dissociation step *HCOOH → *HCO + *OH on F/Ru(0001) with 11.8 F atoms per nm² already on the surface, 1.02 nm² surface supercell by r2SCAN+rVV10//rev-vdW-DF2 (remark: the same calculation in rev-vdW-DF2 missed its lab check on clean surfaces' barriers; the barrier may be too high, as the path starts above the reactants' lowest state) -> activation barrier from the adsorbed reactant 2.00 eV, reverse activation barrier from the separately adsorbed products 0.72 eV, energy of the transition state relative to the gas-phase reactant 0.52 eV, energy of the transition state less that on the clean surface, both relative to the gas 1.31 eV